First-principles data

BaTiAs2 (space group Cmcm) / PBEsol / mean atomic volume: 25.2 Å³ per atom
gallium monoarsenide (space group Cmcm, orthorhombic) / OFR2 / mean density of states in a window of roughly ±0.4 eV centred on E_F: 0.351 states/eV per atom